DFT results

CrGa2O5 [No. 10]
functional: r2SCAN+U
remark: the magnetic order is undecided
largest atomic moment: 2.03 μB
magnetisation: 0.28 T
size of the spin polarisation at Fermi level: 100 %
lead of parallel spins over the best other order: 0.0 meV per magnetic atom

ReB2 [No. 194]
functional: DFT-r2SCAN
density: 12.65 g/cm³
energy above competing phases: 41 meV/atom
cohesive energy: 7.06 eV/atom
states at Fermi level: 0.26 per eV per atom
measured: ReB2 (hexagonal, P63/mmc): density 12.68 g/cm³ (theoretical density)

Os8NbTa [No. 5], compare: mixture
functional: DFT-PBEsol
volume in PBEsol: 14.56 Å³ per atom
formation energy in PBEsol: -0.108 eV per atom

CoNiO2 [No. 166]
functional: r2SCAN+U
formation energy: -1.23 eV per atom